With PBEsol, we obtain for titanium-site tungsten (W_Ti) in ZrTiSi4 (space group F222, no. 22) (16.7% W-doped) a density of states within about 0.4 eV of the Fermi level of 0.318 states/eV per atom.
With MS2, we obtain for Sn substituting for In in InAlO3 (space group R32) (1 in 8) (remark: doubtful: it includes the strain energy of another functional's geometry) a substitution energy of 1.3 eV.
With revPBE, we obtain for ScZrCo4 (space group F-43m, no. 216) a density of states within about 0.4 eV of the Fermi level of 1.231 states/eV per atom.
With PBE, we obtain for In2Ga3AlP6 (space group Pm) a hole mass (harmonic mean over directions) of 0.195 m_e and an energy of mixing from Ga5AlP6 and In5AlP6 in the Pm structure of 17.06 meV/atom.
Calculations on niobium-site tungsten (W_Nb) (site 5 of 8) in Nb2CN (space group Pm, no. 6) (on 1 of 16 sublattice sites) with r2SCAN+rVV10 (remark: doubtful: it includes the strain energy of another functional's geometry) yield a substitution energy of 1.9 eV.
Calculations on a (110) slab of Al2PAs (space group Pmn21, no. 31) (6.8 Å thick layer) with r2SCAN yield a mean distance to the nearest neighbour of 2.329 Å, a distance between the film's outermost nuclei of 5.096 Å and a shortest distance between two atoms of 2.254 Å.
With PBE, we obtain for Pb4Te3S (space group Pm-3m, no. 221) a shear modulus (Hill average) of 24.43 GPa, a Young's modulus (Hill average) of 61.17 GPa, a Poisson's ratio (Hill average) of 0.252, a longitudinal speed of sound in a polycrystal of 3.097 km/s, a transverse speed of sound in a polycrystal of 1.783 km/s and an elastic Debye temperature of 182.7 K.
With LDA, we obtain for Si2CO6 (space group C2) a static permittivity of 6.
Calculations on WMoS4 (space group Pmmn, no. 59) with PET-MAD-S 1.6 (machine-learned potential) (remark: doubtful: it includes the strain energy of another functional's geometry) yield an energy of formation of -1.0 eV per atom.
With PBE, we obtain for Ga2NP (space group R3m, no. 160) an energy of formation of -0.2 eV per atom.
With PBEsol, we obtain for HfTiGeSiO8 (space group Pm, no. 6) a hole mass (harmonic mean over directions) of 1.731 m_e and an energy of mixing from HfGe2SiO8 and HfTi2SiO8 in the Pm structure of -3.692 meV/atom.
Calculations on a neutral carbon-site vacancy (V_C) in TiNbCN (space group P4/mmm, no. 123) (supercell of 32 atoms) with PBEsol yield a density of states within about 0.4 eV of the Fermi level of 0.398 states/eV per atom.
Calculations on Cd4TeSe2S (space group P-42m, no. 111) with PBEsol yield a volume of 29 Å³ per atom.
Calculations on neutral interstitial copper (Cu_i) in GeSi5 (space group P-3m1, no. 164) (supercell of 48 atoms) with B3LYP yield a calculated gap between filled and empty levels of 0.000 eV.
With PBE, we obtain for a (010) slab of Li2TaNbO6 (space group Amm2, no. 38) (9.8 Å thick layer) an electron affinity of 4.3 eV.
Calculations on a neutral cadmium-site vacancy (V_Cd) (site 3 of 4) in Cd4Zn4STe7 (space group P1, no. 1) (supercell of 32 atoms) with PBE yield a mean outward shift of the defect site's first shell of neighbours of -0.200 Å and a largest shift of a host atom of 0.707 Å.